r2SCAN+rVV10 gives the reaction Cl* + BuSH → SBu* + HCl (BuSH = butanethiol) on β-Si3N4(0001) (surface coverage per nm²: 6.0 Cl, 6.0 NH) (lateral cell area: 1.50 nm²) a length of the new S-Si bond in the product of 2.15 Å.
r2SCAN predicts that the 11 non-hydroxyl O atoms (those within 4 Å of the defect) at interstitial H (charge +1; as a hydroxyl; nearest metals Zn at 2.4 Å, Zn at 2.6 Å, Zn at 2.6 Å, In at 2.7 Å and In at 2.8 Å) in a-In-Zn-O (cation ratio In:Zn = 1:2) (remark: not checked against measurements; a learned potential made the glass; without the cell's charged background, about 0.2 eV higher per unit of positive charge) has a mean initial-state O 1s core-level shift (CLS) in binding energy vs. the same atoms without the defect of 0.11 eV.